Computed values

Crystal	Case	Method	Remark	Decadic logarithm of the rate of uptake on adsorbate-free Si normalised to that on SiO₂ (lower bound, 600 °C)	log₁₀ of the bare Si to SiO₂ uptake-rate ratio at 600 °C (upper limit)
bare Si(100)-p(2x2) slab with buckled dimers compared with an amorphous SiO₂ slab terminated by 4.1 OH per nm²	initial uptake of methylsilane with no inhibitor, under 10 Pa of precursor	transition-state theory on r2SCAN+rVV10 (no better than guessing on published processes)	this method missed its lab check on sticking probabilities; first steps on ideal surfaces, not a film's selectivity; one patch of a glass that a learned potential made; the limits are for a further step that takes 1 s or no time; the slab has a lower form; this approach missed its lab check on selectivity; uptake on bare Si may be too low	6.7	7.7